First-principles data

a-Si2N2O with surface densities of 1.7 NH2, 3.4 OH and 3.4 NH per nm², recoil ejection of Si(NH2) from the surface, single trajectory, 21.56 eV kick to the whole Si(NH2) group along the outward normal (2 Si-O and 1 Si-N surface bonds, Si 2.33 Å below the topmost atom), 1.18 nm² surface cell at 0 K
functional: r2SCAN molecular dynamics
remark: a learned potential made the glass
normal translational energy of Si(NH2) at t = 65.23 fs: 2.63 eV
normal translational energy of Si(NH2) at t = 80.94 fs: 2.20 eV
normal translational energy of Si(NH2) at t = 97.44 fs: 2.00 eV